First-principles data

r2SCAN, static, by perturbation theory run on MgZn2Se3 (Cc) finished: maximum static SHG coefficient for parallel polarizations = 16.82 pm/V, powder-averaged static SHG coefficient = 11.74 pm/V
r2SCAN, static, by perturbation theory run on TlGeF3 (P1) finished: maximum static SHG coefficient for parallel polarizations = 8.91 pm/V, powder-averaged static SHG coefficient = 4.1031 pm/V
the static χ⁽²⁾, static, by perturbation theory run on Rb2AgTbCl6 (Fm-3m) finished: maximum static SHG coefficient for parallel polarizations = 0.00 pm/V, powder-averaged static SHG coefficient = 0.00 pm/V
r2SCAN, static, by perturbation theory run on SmAl3(BO3)4 (R32) finished: maximum static SHG coefficient for parallel polarizations = 1.96 pm/V, powder-averaged static SHG coefficient = 1.35 pm/V